Simulation summary

crystal & space group & method & B0 [GPa] \\
\hline
Al2Ga4P3As3 & No. 156 & PET-OMat-S+D3(BJ) (machine-learned potential) & 74 \\